r²SCAN+rVV10 predicts that P4mm barium titanate (100)/R-3m MgAl2Se4(0001) has a work of separation of 0.31 J/m^2, a closest atomic contact across the interface of 3.13 Å and an interface dipole of 0.31 eV. r²SCAN+rVV10 predicts that C2/m Al2O3(100) on Cmcm DyCl3(001) has a work of separation of 0.22 J/m^2, a closest atomic contact across the interface of 2.90 Å and an interface dipole of 0.12 eV. r²SCAN+rVV10 predicts that Cmcm scandium monogermanide (001)/Pm-3n V3Sb(100) has a work of separation of 3.20 J/m^2, a closest atomic contact across the interface of 2.40 Å and a work function of ScGe minus that of V3Sb of 0.03 eV. r²SCAN+rVV10 gives P-4m2 Ga2AsP(100) [zincblende (110)] on P4mm BaTiO3(110) a work of separation of 1.29 J/m^2, a closest atomic contact across the interface of 1.95 Å and an interface dipole of 1.86 eV. r²SCAN+rVV10 predicts that P4_2/mnm tantalum dioxide (100)/Pnma dicalcium silicate (010) (remark: this method failed a lab check: work of separation) has a work of separation of 1.87 J/m^2. r²SCAN+rVV10 gives Fd-3m Bi2Ir2O7(111) on R-3m RbLuSe2(0001) (remark: this method failed a lab check: work of separation) a work of separation of 0.67 J/m^2. r²SCAN+rVV10 gives P63/mmc C(0001) on P42/mnm GeO2(100) (remark: this method failed a lab check: work of separation) a work of separation of 0.32 J/m^2. r²SCAN+rVV10 predicts that F-43m gallium arsenide (110)/Fm-3m lanthanum phosphide (100) has a work of separation of 0.63 J/m^2, a closest atomic contact across the interface of 2.38 Å and an interface dipole of 0.79 eV. r²SCAN+rVV10 gives P-4m2 AlInAs2(100) [zincblende (110)] on Pnma SnS(100) a work of separation of 0.45 J/m^2, a closest atomic contact across the interface of 2.26 Å and an interface dipole of 0.91 eV. r²SCAN+rVV10 predicts that P6/mmm CoSn(10-10)/P2_1/m molybdenum ditelluride (001) has a work of separation of 0.95 J/m^2, a closest atomic contact across the interface of 2.50 Å and a work function of CoSn minus that of MoTe2 of -0.39 eV. r²SCAN+rVV10 gives Pm-3m RuAl(100) on F-43m GaN(100) (remark: this method failed a lab check: work of separation) a work of separation of 5.16 J/m^2. r²SCAN+rVV10 predicts that Pmn2_1 tungsten ditelluride (001)/P6_3mc indium nitride (0001)A (remark: this method failed a lab check: work of separation) has a work of separation of 1.19 J/m^2. r²SCAN+rVV10 gives Fm-3m LaSb(100) on Fm-3m CoSi2(111) a work of separation of 1.52 J/m^2, a closest atomic contact across the interface of 2.74 Å and a work function of LaSb minus that of CoSi2 of -1.45 eV. r²SCAN+rVV10 gives Fm-3m nickel disilicide (110)/Ibam silicon disulfide (010) (remark: this method failed a lab check: work of separation) a work of separation of 0.25 J/m^2. r²SCAN+rVV10 predicts that P-4m2 InGaP2(100) [zincblende (110)] on Cc Cu2GeSe3(010) has a work of separation of 1.55 J/m^2, a closest atomic contact across the interface of 2.21 Å and an interface dipole of -0.21 eV. r²SCAN+rVV10 predicts that P-3m1 HfS2(0001) on R-3m KPrO2(0001) has a work of separation of 0.42 J/m^2, a closest atomic contact across the interface of 3.32 Å and an interface dipole of 3.33 eV.